{"formula": "Ti2Ba3O6", "sg": "I4/mmm, tetragonal", "case": "(101) face, 7.8 Å film", "xc": "HSE06", "remark": "doubtful: it includes the strain energy of another functional's geometry", "surface energy [J/m²]": 0.84}
{"formula": "NiPtY2C", "sg": "P4/mmm, tetragonal", "xc": "GGA-PBEsol", "density of states within about 0.4 eV of the Fermi level [states/eV per atom]": 0.496}